| compound | space group | system | functional | remark | result |
|---|---|---|---|---|---|
| InAl₂N₃ | P3̄m1 | -0.8% strain applied along the [112̄0] axis | DFT (r2SCAN) | - | V/N 9.6 Å³ per atom |
| Sc2FeRuIn2 | Amm2 | +2.4% uniaxial strain along [100] | hybrid DFT (HSE06) | - | calculated smallest direct gap 0.856 eV; E_strained − E_unstrained 5.705 meV/atom; longitudinal stress in uniaxial tension (+) or compression (−) 4.276 GPa |
| MgGdPtGe₂ | I4̄m2 | - | DFT (r2SCAN) | without LO-TO splitting | highest Γ-point phonon frequency 313 cm-1 |
| InAl2P3 | I-4m2 | at 4 GPa | DFT (r2SCAN) | without LO-TO splitting | highest Γ-point phonon frequency 458 cm-1 |
| Ti₃RhPt₂ | P4/mmm | - | DFT (PBEsol) | - | bulk elastic modulus 214 GPa |
| Cu₅Sn | C2/m | - | DFT (r2SCAN) | without LO-TO splitting | highest Γ-point phonon frequency 232 cm-1 |
| CaNiSn | P4/nmm | - | PBEsol+SOC | - | average DOS within approximately ±0.2 eV of the Fermi level 0.734 states/eV per atom |
| ordered Hf₀.₅Zr₀.₅SnO₄ | C2 | - | AK13 | - | hole effective mass mh* harmonically averaged over directions 2.390 m_e |
| LaMnBiO6 | P312 | - | PBEsol+DMFT | not the ground state | largest screened d-shell local moment in the paramagnetic phase 2.949 μ_B; maximum equal-time d-shell moment 3.158 μ_B |
| ordered Hf₀.₅Zr₀.₅VGe | I4mm | - | DFT (PBEsol) | - | second-order elastic constant C33 314.8 GPa; second-order elastic constant C44 100.7 GPa; Poisson's ratio (Hill) 0.289 |
| Li₃MgZn₆Al₂ | R3m | - | hybrid DFT (HSE06) | doubtful | energy relative to the composition-weighted average of Mg₂Zn₃Al and Li₂Zn₃Al in their R3̄m forms -17.19 meV/atom |
| γ-Si3N4 | Fd-3m | +1.8% shear strain between [001] and [110] | DFT (r2SCAN) | - | E_strained − E_unstrained 2.998 meV/atom; τ_shear 6.468 GPa |